Calculated properties

Within DFT (LDA), YGeTaO$_{6}$ [P312, #149] (ε$_{biax}$ = -2% in the (0001) plane) is found to have a theoretical smallest direct gap of 3.726 eV.
Within DFT-PBEsol, Cu$_{2}$CdGeSe$_{4}$ [Aem2, #39] is found to have an energy relative to the I-42m order of 16.63 meV/atom.
Co4ZnSi3 [R3] (-1.6% biaxial strain in the (0001) plane) was studied in DFT (r2SCAN), where its volume equals 10.8 Å³/atom.
the Pt-Pd-Hg-In compound PtPdHgIn [Pmmm, #47] (pressure: 8 GPa) was studied in DFT (r2SCAN), where its density of states within about 0.2 eV of the Fermi level equals 0.398 states/eV per atom and its mean Fermi velocity equals 7.316 10⁵ m/s.